According to HSE06, In on Ga's site next to Mn on Ga's site in wurtzite GaN (space group P63mc) (charge -1, spin 5/2, about Cs symmetry, nucleus: Ga with 4 N at 1.90 to 1.97 Å, 3.17 Å from the atom with the most spin) (remark: the isotropic part lacks core polarization) has a ⁶⁹Ga isotropic hyperfine coupling of 7.47 MHz and an axial hyperfine coupling constant b of ⁶⁹Ga (with A∥ = a + 2b) of 0.62 MHz.